First-principles data

Within r2SCAN+rVV10, erbium-doped Hf$_{0.5}$Zr$_{0.5}$O$_2$ in the polar Pca2_1 phase, Er on 6.25% of cation sites with compensating V_O on 1.56% of O sites ((001) film at 0% biaxial strain, one quasi-random Hf15Zr15Er2O63 cell) is found to have a mean Bader net atomic charge on erbium of 2.20 e, a mean Bader net atomic charge on hafnium of 2.73 e, a mean Bader net atomic charge on zirconium of 2.69 e and a mean Bader net atomic charge on oxygen of -1.36 e.